Mg₃S₂Te [P3̄m1] ([112̄0] axis strained uniaxially by -3%) was studied in HSE, where its ⟨ε⊥⟩ equals 0.719 %. W6PtRh [P4/mmm] (+2% uniaxial strain along [001]) was studied in r²SCAN, where its ⟨ε⊥⟩ equals -0.786 %.